Computed values

| Crystal | Symmetry | System | Theory | Remark | Result |
|---|---|---|---|---|---|
| monoclinic Pd<sub>7</sub>Sr<sub>3</sub>Si<sub>2</sub> | C2/m, No. 12 | Bi atom occupying a Si lattice site, substituted fraction x = 1/6 | HSE06 hybrid DFT | - | density of states within about 0.4 eV of the Fermi level 0.301 states/eV per atom |
| tetragonal RhYBC | P4/nmm, No. 129 | - | r2SCAN meta-GGA | - | lattice constant a 3.694 Å; lattice constant c 7.757 Å |
| hexagonal Cu<sub>2</sub>MgSr | P6<sub>3</sub>/mmc, No. 194 | neutral vacant Sr site, 32-atom supercell, referenced to the pure elements | r2SCAN-L | doubtful: it includes the strain energy of another functional's geometry | formation energy 2.44 eV |
| orthorhombic Ag<sub>6</sub>Au<sub>2</sub>Sb(010) slab | Immm, No. 71 | t<sub>film</sub> = 13.0 Å | DFT (PBEsol) | - | theoretical band gap 0.00 eV |